We ran hybrid DFT (HSE06) on the copper–lithium complex (Cu_Zn–Li_Zn) in wurtzite zinc oxide (charge 0, spin 1, about Cs symmetry, nucleus: Zn with 4 O at 1.95 to 2.04 Å, 3.23 Å from the atom with the most spin, mean of 2 alike) (remark: the isotropic part lacks core polarization) and found that its ⁶⁷Zn HFC tensor eigenvalue of least magnitude is -2.56 MHz, its principal component of A(⁶⁷Zn) with the second-largest absolute value is -3.35 MHz and its zinc-67 hyperfine interaction along the principal axis of strongest coupling is -4.39 MHz.
When (Sc, W) co-doped monoclinic HfO₂ (P21/c) with 12.5% Sc and 6.25% W on the cation sites (no applied stress, one SQS realization with cell contents Hf₂₆Sc₄W₂O₆₄) is calculated with DFT (LDA), the average clamped static dielectric constant is 18.6, the smallest principal component of the clamped static dielectric tensor is 15.0, the intermediate principal component of the static permittivity tensor (clamped) is 19.2 and the highest principal component of the static clamped-strain permittivity is 21.4.
We ran DFT-PBEsol on diffusion of the pair of substitutional Co and a vacancy on Si sites along the (114)[1-10] symmetric tilt grain boundary in C11b MoSi2 (remark: not checked against measurements; may be too low, as the bulk's cell is small) and found that its migration barrier in the easiest direction minus the bulk's, plus the segregation energy is -4.05 eV.
We ran PBE0-D3(BJ)//ωB97X-D3(BJ) on the gas-phase dissociative ionization e⁻ + Y(NH2)(OEt)2 → Y(NH2)(OEt) + OEt⁺ (rearranged) + 2 e⁻ (remark: not checked against measurements) and found that its 0 K thermochemical limit for the reaction is 10.96 eV.
When (CH₃)₃CNH₂ on CH₂CHCH₂-precovered Ir(111) (2.9 CH₂CHCH₂/nm²) (surface cell area 1.03 nm²) is calculated with rev-vdW-DF2, the minimum adsorbate–surface N–Ir distance is 2.19 Å, the largest C-C bond length inside the adsorbate is 1.54 Å and the d(C–N) in the adsorbate is 1.51 Å.
We ran r²SCAN+rVV10 on an O atom (in C4H11O3P; bonded to H and P; donating an H bond to Cl; one of 2 alike) of reacted BuPO3H2 (bonded to the surface, from which Cl came loose) on (2×1)-reconstructed Si(100) surface with each dimer atom capped by one Cl (at a coverage of 0.42/nm²) (remark: other products may be lower) and found that its O-H bond distance is 1.00 Å, its O-P bond distance is 1.55 Å, its H···Cl hydrogen-bond length (as donor) is 2.02 Å and its perpendicular height above the outermost heavy atom of the adsorbate-free substrate is 1.6 Å.
When KTaO3 (space group Pm-3m) (cubic perovskite structure, in tension along [100], other stresses relaxed) is calculated with DFT (r2SCAN) (remark: past the first instability in r2SCAN), the tensile Cauchy stress σ at a strain of 15% is 31.8 GPa, the tensile Cauchy stress σ at a strain of 17.5% is 33.0 GPa, the tensile Cauchy stress σ at a strain of 20% is 33.7 GPa, the tensile Cauchy stress σ at a strain of 22.5% is 33.8 GPa, the tensile Cauchy stress σ at a strain of 25% is 33.6 GPa and the tensile Cauchy stress σ at a strain of 27.5% is 33.1 GPa.
When adsorbed atomic Si on the (111) surface of Cu (space group Fm-3m) (unreconstructed, with the A step (close-packed, with a square microfacet), on the vicinal (557) surface with terraces 12.4 Å wide, one Si per 7.6 Å of step) is calculated with RPBE on rescaled PBEsol geometries (remark: the same calculation in r2SCAN+rVV10 missed its lab check), the energy gain on moving from the preferred terrace site to the preferred step site (positive if more stable at the step) is 0.89 eV, the change in step line energy upon Si segregation from the terrace to the step edge is -114 meV/Å, the log10 of the step-to-terrace site occupancy ratio (most stable site of each, dilute Boltzmann estimate at 25 °C) is 15.1, the log10 of the step-to-terrace site occupancy ratio (most stable site of each, dilute Boltzmann estimate at 200 °C) is 9.5 and the log10 of the step-to-terrace site occupancy ratio (most stable site of each, dilute Boltzmann estimate at 400 °C) is 6.7.
We ran rev-vdW-DF2 on the reaction SiH2I2* → SiHI2* + H* on Si-terminated TaSi2(10-12) precovered with 3.9 N(CH3)2 per nm² (1.53 nm² cell) (remark: this method missed its lab check on clean surfaces' barriers; the surface itself rearranges; the layer rearranges into a higher form than its reference, and a lower one may exist; the barrier may be far too high, as the top wasn't joined to the reactant; no saddle, as the path falls straight to the products) and found that its E_max(proposed path) − E(separately adsorbed products) is 0.80 eV.
When the reaction ZrI₄* + H* → ZrI₃* + HI* on Al-terminated D023-ZrAl₃(110) is calculated with rev-vdW-DF2 (remark: this method puts whole depositions too far uphill), the reaction energy with each species adsorbed separately is 1.95 eV.
We ran RPBE ΔSCF on r²SCAN+rVV10 geometries on a C atom (bonded to 2 F, and to 2 Al of the surface) of intact adsorbed CF2 on Al(111) (clean surface) (at a coverage of 0.91/nm²) (remark: not checked against measurements; at best metastable, as a reacted form is lower) and found that its XPS chemical shift of C 1s vs. C bonded to 2 F in CF₂(g) (adsorbate-free surface work function added) is -7.87 eV.
When the dissociation of adsorbed WBr₅ into adsorbed WBr₄ and Br on H-covered, Si-terminated tetragonal WSi₂(112) (7.2 H nm⁻²) (surface cell area 1.24 nm²) is calculated with rev-vdW-DF2 (remark: this method missed its lab check on clean surfaces' barriers; the layer rearranges into a higher form than its reference, and a lower one may exist; any barrier to entering the layer is left out; the top lies below the separated reactants or products), the Ea,app (from the gas-phase reactant) is -1.89 eV.
We ran DFT (LDA) on HfO₂ in the tetragonal P42/nmc phase with 6.25% yttrium and 3.12% tungsten substitution on the cation sublattice (no applied stress, one SQS realization with cell contents Hf₂₉Y₂WO₆₄) (remark: not checked against measurements; the tetragonal cell is distorted, and is tetragonal only on average) and found that its mean high-frequency relative permittivity is 5.25.
When the band of the O-H stretch of OH bonded to Hf and Ta (one mode per cell) at the reacting site after the step Ta-O-H* + HfCl4 → Ta-O-HfCl3* + HCl (earlier: TaCl5 binds at O-H and loses Cl as HCl, then H2O replaces the grafted group's Cl with OH, releasing HCl (four times)) on α-cristobalite SiO2(101) with 4.9 single silanols per nm² (1.6 nm² cell) is calculated with DFT-PBEsol (remark: such values missed their lab check in r2SCAN+rVV10; the product may have lower forms), the harmonic frequency is 3697 1/cm.
When Sn migration by the vacancy mechanism in NbC (space group Fm-3m) (on C's site, paired with a vacancy of C) is calculated with DFT (r2SCAN) (remark: this method missed its lab check), the Q at fixed vacancy concentration is 2.84 eV.
We ran HSE06 on r²SCAN+rVV10 geometries on the 2H polytype of WS₂ (P63/mmc) with iodine replacing 6.25% of the sulfur (2.3×10²¹ dopant atoms per cm³) (layered bulk, neutral dopants in a periodic supercell, undoped r2SCAN+rVV10 lattice parameters, without SOC) (remark: not checked against measurements; its carriers are neither clearly free nor bound) and found that its doped-to-undoped conduction band velocity ratio at the filling level for one electron per dopant, corrected for supercell band folding is 1.09, its spectral weight of the unfolded conduction band at the level corresponding to one electron per dopant is 75 %, its proportion of conduction-band wavefunction weight on I sites at EF assuming one electron per dopant is 7.2 % and its pre-doping CB weight on the replaced atom at EF for 1 e⁻ per dopant is 2.6 %.
When the reaction N-SiH(NMe2)2* + NH2 → N-SiH(NMe2)(NMeCH2)* + NH3 (hydrogen abstraction by a radical; following N-H* + SiH(NMe2)3 → N-SiH(NMe2)2* + HNMe2; the grafted Si is bonded to one NH of the surface) on (0001)-oriented beta-Si₃N₄ with surface concentrations of 6.0 NH₂/nm2 and 6.0 NH/nm2 (1.50 nm² supercell) is calculated with HSE06-D3(BJ)//r²SCAN+rVV10 (remark: not checked against measurements), the ΔE from infinitely separated reactants to infinitely separated products is -0.76 eV, the relative energy of the adsorbed product state before desorption (separated reactants = 0) is -0.95 eV and the E_des of the gas-phase product is 0.19 eV.
We ran RPBE//rev-vdW-DF2 on the reaction HCl* → Cl* + H* on Ru/Si-terminated CsCl-type RuSi(110) precovered with 8.2 Cl per nm² (0.97 nm² cell) (remark: the surface itself rearranges; the layer has a lower arrangement that the search missed; the layer rearranges into a higher form than its reference, and a lower one may exist; the search may have missed a lower arrangement of the layer) and found that its energy barrier for the surface reaction from the adsorbed initial state is 1.17 eV.
When O_i in a-In-Ga-O (In:Ga = 1:5) (site hosting a peroxo group at defect charge 0, one O having Ga neighbors at 1.97 and 2.01 Å, its partner Ga at 1.95 Å and In at 2.23 Å) is calculated with DFT (r2SCAN) (remark: a learned potential made the glass; not checked against measurements, and a related check on crystals missed; a single hole may be bound too weakly; one site in one model), the correlation energy U is -0.94 eV.
We ran HSE06-D3(BJ)//r²SCAN+rVV10 on the reaction O-H* + Ti(OiPr)4 → O-Ti(OiPr)3* + iPrOH (first ligand exchange) on hydroxylated m-HfO₂(1̄11) surface bearing 2.3 terminal and 2.3 bridging OH plus 2.3 H₂O per nm² (1.31 nm² surface cell) (remark: not checked against measurements) and found that its adsorption energy of the reactant before it reacts (negative values mean binding) is -2.36 eV, its reaction energy after desorption of the gaseous product, relative to the separated reactants is -2.00 eV, its reaction energy from separated reactants to separated products, best site found is -2.41 eV and its energy change from separated reactants to products still adsorbed on the surface is -1.89 eV.
When the reaction O-SnMe3* + H2O → O-SnMe2(OH)* + CH4 (co-reactant's ligand exchange; following O-H* + SnMe4 → O-SnMe3* + CH4; the grafted Sn is bonded to one O of the surface) on hydroxylated rutile SnO₂(110) with 4.7 terminal OH and 4.7 bridging OH per nm² (1.29 nm² surface cell) is calculated with HSE06-D3(BJ)//r²SCAN+rVV10 (remark: not checked against measurements; other bonds change too; sensitive to the slab's thickness), the reaction energy after desorption of the gaseous product, relative to the separated reactants is -0.86 eV, the energy change from separated reactants to products still adsorbed on the surface is -1.09 eV and the desorption energy of the gas-phase product is 0.23 eV.
We ran LC-ωPBE-D3(BJ)/SMD//B3LYP-D4 on the wet-etch step in which H₃PO₄ and H₃O⁺ in water jointly break the Si-O bond of the SiO₂ cluster model Si(OSiH₃)(OH)₂-OSiH₃ (explicit solvation by 3 extra waters, 1 molar etchant in preassociated form, associative channel, distinct from the lowest channel identified) (remark: this method missed its lab check) and found that its overall free-energy barrier ΔG‡ (25 °C, largest climb from the reactants or any earlier minimum) is 75.5 kJ mol⁻¹.
When the aqueous cleavage of the Si-Si bond of SiF3-Si(SiH3)2GeH3 (a cluster model of SiGe) by F⁻ (3 further explicit waters, etchant at 1 mol/L, associative path) is calculated with ωB97M-V/SMD//B3LYP-D4 (remark: this method missed its lab check; no saddle was found, so a constrained structure stands in for it), the Gibbs energy of activation Δ‡G for TS1 measured from the isolated reactants (formation of the Si-F bond, 25 °C) is 27.0 kJ mol⁻¹.
When the aqueous cleavage of the Si-N bond of Si(OH)3-NHSiH3 (a cluster model of silicon nitride) by H3PO4 (no further explicit waters, etchant at 1 mol/L, associative path) is calculated with ωB97M-V/SMD//B3LYP-D4 (remark: this method missed its lab check; ωB97M-V's Si-N barriers are far below those from measured etch rates), the overall free-energy barrier ΔG‡ (25 °C, largest climb from the reactants or any earlier minimum) is 31.1 kJ mol⁻¹, the common logarithm of the transition-state theory (TST) rate per bond per second in 1 molar etchant at 25 °C is 7.4 and the common logarithm of the per-bond second-order rate constant k2 in L mol⁻¹ s⁻¹ (Eyring theory, 25 °C, infinite dilution) is 7.4.
We ran PBEsol on HSE06 geometries on the gallium–silicon complex (Ga_Ge–Si_Ge) in rutile germanium dioxide (charge 0, spin 1/2, about Cs symmetry, nucleus: O with 1 Si at 1.83 Å and 2 Ge at 1.92 Å, 2.51 Å from the atom with the most spin, mean of 2 alike) and found that its ¹⁷O hyperfine coupling (Axx + Ayy + Azz)/3 is -4.31 MHz, its axial component of the ¹⁷O hyperfine tensor, (A∥ − A_iso)/2 is -10.3 MHz, its ¹⁷O quadrupole coupling constant is 6.42 MHz and its site spin magnetisation (Voronoi-cell integration) is 0.063 electrons.
When polar orthorhombic (Pca21) ZrO2 with Y on 3.12% of the cation sites and Cl on 1.56% of the anion sites (stress-free, one quasi-random Zr31YO63Cl cell, single domain, axis 1 the long one and 3 along the polarization as counted from fluorite) is calculated with DFT-PBEsol (remark: not checked against measurements), the C11 is 353 GPa, the C22 is 358 GPa, the C33 is 347 GPa, the C23 is 120 GPa, the C13 is 105 GPa and the C12 is 141 GPa.
When Cl_O in low-density a-InGaZnO₄ (5.53 g/cm³) (where the removed O had bonds to Zn (2.07 and 2.17 Å) and In (2.09 and 2.15 Å)) is calculated with DD-PBE0 (remark: a learned potential made the glass; not checked against measurements; one site in one model; includes a lasting rearrangement of the glass), the Fermi level, counted upwards from the conduction band minimum, at which the ion takes two electrons and parts into a neutral O vacancy and a distant ion (charge +1) is -0.09 eV.
We ran HSE06 ΔSCF on r²SCAN geometries on an In atom (neighbours O at 2.08, 2.10, 2.11 and 2.16 Å; H at 1.83 Å; nearest metal Zn at 2.85 Å; 1.83 Å from the defect) at interstitial H (charge -1; as H on metal; nearest metals In at 1.8 Å, Zn at 1.9 Å, Zn at 2.1 Å, In at 2.9 Å and In at 2.9 Å) in amorphous indium-zinc oxide (1:2 In:Zn) (remark: not checked against measurements; a learned potential made the glass; usually not the lowest form at this charge; without the cell's charged background, about 0.2 eV higher per unit of positive charge) and found that its EB(In 3d) − ⟨EB(In 3d, defect-free film)⟩ is -0.32 eV.
When an O atom (bonded to 3 Ga; 3.08 Å from the defect) at an O vacancy (charge 0; the missing O was bonded to 3 Ga; nearest metals Ga at 1.5 Å, Ga at 1.5 Å, Ga at 2.4 Å, Ga at 2.9 Å and Ga at 3.3 Å) in amorphous gallium-zinc oxide (5:1 Ga:Zn) is calculated with LAK on r²SCAN geometries (remark: such values missed their lab check; a learned potential made the glass), the ¹⁷O quadrupole coupling C_Q (eQV_zz/h) is 4.60 MHz.
When a mercury-on-silicon substitution in zinc-blende SiGe (an ordered alloy, charge 0, spin 1, about C3v symmetry, nucleus: Ge with 4 Si at 2.40 to 2.41 Å, 3.83 Å from the atom with the most spin, mean of 6 alike) is calculated with hybrid DFT (HSE06) (remark: the ground state is unsure), the site spin magnetisation (Voronoi-cell integration) is 0.034 electrons, the atomic s spin population ρs (PAW sphere) is 0.002 electrons, the site-projected net spin of p character (PAW sphere) is 0.020 electrons and the atomic d spin population ρd (PAW sphere) is 0.001 electrons.
We ran PBE0-D3(BJ) on a saddle from the learned potential OrbMol-v2 on the homogeneous gas reaction of MoBr₄ with N₂O yielding MoOBr₄ and N₂ by transfer of an oxygen atom (remark: not checked against measurements; DFT didn't confirm this saddle; a far lower saddle may exist) and found that its electronic energy of the transition state with respect to the separated reactants, triplet pathway is 172.9 kJ mol⁻¹.
When the reaction Ni(acac)2* → Ni(CH3C(O)CHC(CH2)O)(acac)* + H* on Ni/Si-terminated NiSi(111) precovered with 3.9 CH3 per nm² (1.54 nm² cell, acac: acetylacetonate) is calculated with harmonic transition-state theory on optB88-vdW//rev-vdW-DF2 (remark: the same calculation in rev-vdW-DF2 missed its lab check on clean surfaces' barriers; may be too fast, as any rise to the separated fragments isn't counted), the lg(k_fwd/s⁻¹) at 200 °C is 2.0, the lg(k_fwd/s⁻¹) at 300 °C is 3.8 and the lg(k_fwd/s⁻¹) at 400 °C is 5.2.